{"compound": "gaseous Mo(O2CH)3⁺", "system": "triplet, cation of: tris(formato)molybdenum", "method": "ωB97X-D3(BJ)", "shortest Mo-O distance (center to ligand) [Å]": 1.993, "longest Mo-O distance (center to ligand) [Å]": 2.117, "smallest O-Mo-O angle [degrees]": 63, "largest O-Mo-O angle [degrees]": 171}
{"compound": "gaseous [MoO2Cl2]2", "method": "PBE0-D3(BJ)", "shortest Mo-O distance (centre to ligand) [Å]": 1.655, "longest Mo-O distance (centre to ligand) [Å]": 1.675, "Mo-Cl distance (centre to ligand) [Å]": 2.243, "intrinsic atomic orbital charge on the central Mo [e]": 1.57, "Bader charge on the central Mo [e]": 2.50, "distance between the two central atoms [Å]": 3.820}
{"compound": "gaseous Mo(OH)4⁻", "system": "quartet, anion of: tetrahydroxomolybdenum", "method": "ωB97X-D3(BJ)", "remark": "a ground state's spin is unsure", "shortest Mo-O distance (center to ligand) [Å]": 1.951, "longest Mo-O distance (center to ligand) [Å]": 2.068, "smallest O-Mo-O angle [degrees]": 86, "largest O-Mo-O angle [degrees]": 171}
{"compound": "gaseous MoOCl(OEt)⁺", "system": "doublet, cation of: chloro(ethoxo)oxomolybdenum", "method": "ωB97X-D3(BJ)", "shortest Mo-O distance (center to ligand) [Å]": 1.631, "longest Mo-O distance (center to ligand) [Å]": 1.766, "Mo-Cl distance [Å]": 2.190, "smallest Cl-Mo-O angle [degrees]": 113, "largest Cl-Mo-O angle [degrees]": 117, "O-Mo-O angle [degrees]": 112}
{"compound": "gaseous MoO(OH)4", "method": "PBE0-D3(BJ)", "shortest Mo-O distance (centre to ligand) [Å]": 1.656, "longest Mo-O distance (centre to ligand) [Å]": 1.934, "intrinsic atomic orbital charge on the central Mo [e]": 1.94, "Bader charge on the central Mo [e]": 2.85}
{"compound": "gaseous Mo(O2CH)", "system": "name: (formato)molybdenum", "method": "ωB97X-D3(BJ)", "shortest Mo-O distance (center to ligand) [Å]": 2.053, "longest Mo-O distance (center to ligand) [Å]": 2.649, "O-Mo-O angle [degrees]": 55}